Simulation summary

When TiRhP (P-62m) is calculated with DFT-r2SCAN, the Ti 3d contribution to N(E<sub>F</sub>) in states per eV per Ti atom is 0.65, the Rh 4d contribution to N(E<sub>F</sub>) in states per eV per Rh atom is 0.39 and the P 3p contribution to N(E<sub>F</sub>) in states per eV per P atom is 0.11.